formula & case & theory & remark & energy change on moving the defect from bulk WSi$_2$ to the boundary (negative if energetically favourable) [eV] \\
\hline
diffusion of the Si vacancy along the coincidence interface of tetragonal WSi2(110) with N-terminated TiN(111) & coincidence-site match of 4:9 surface cells, θ = 0.2°, TiN strain 1.2%, 0.4% & DFT-PBEsol & the same calculation in r2SCAN missed its lab check; an idealized interface & -0.88 \\